DFT results

Calculations on a vanadium atom occupying an Al lattice site in α-Al2O3 (charge -1, spin 3/2, about C3 symmetry, nucleus: Al with 6 O at 1.88 to 1.96 Å, 2.63 Å from the atom with the most spin) with PBEsol on HSE06 geometries yield a ²⁷Al CQ of 1.32 MHz and an integrated spin magnetization in the atom's Voronoi volume of 0.009 electrons.
With hybrid DFT (HSE06), we obtain for an O atom occupying a N lattice site adjacent to a Si atom occupying an Al lattice site in AlN (charge +1, spin 1/2, about Cs symmetry, nucleus: Al with 4 N at 1.87 to 1.90 Å, 6.38 Å from the atom with the most spin, mean of 2 alike) (remark: this charge is never the stable one) a ²⁷Al CQ of 2.09 MHz, an electric field gradient asymmetry parameter of 0.41 and an integrated spin magnetization in the atom's Voronoi volume of 0.001 electrons.